Computed values

compound, system, theory, remark, result
unsupported (001) nanosheet comprising 6 cationic layers of orthorhombic Pca21-Hf0.5Zr0.5O2, "polar axis c, Hf and Zr in alternate planes, 1×2 cell, with 2 × (OH⁻ added on the positive face and H⁺ added on the negative face), doped with 2 Dy for Hf and 1 O vacancy per 53 Å² cell, dopants in the middle layers", PBEsol on r²SCAN+rVV10 geometries, not checked against measurements; includes the doped film's leaving its phase; includes a move of the O vacancy to the surface, solution energy (taking up bixbyite Dy2O3 and giving off monoclinic HfO2) -0.399 eV per Dy
a free-standing (110) film of 6 cation layers cut from rutile (P42/mnm) TiO2, "2×1 cell, bare, doped with 2 Dy for Ti and 1 O vacancy per 38 Å² cell, dopants in the middle layers", one-shot HSE06 on r²SCAN+rVV10 orbitals and geometries, not checked against measurements, solution energy (taking up bixbyite Dy2O3 and giving off rutile TiO2) 0.698 eV per Dy
a free-standing (100) film of 6 cation layers cut from polar orthorhombic (Pca21) ZrO2, "polar axis c, 1×2 cell, bare, doped with 2 Dy for Zr and 1 O vacancy per 51 Å² cell, dopants in the middle layers", r²SCAN+rVV10, not checked against measurements; the doped film is only metastable; includes a rearrangement of a face, solution energy (taking up bixbyite Dy2O3 and giving off monoclinic ZrO2) 0.628 eV per Dy; magnitude of the change on doping in the vacuum-level step 0.32 eV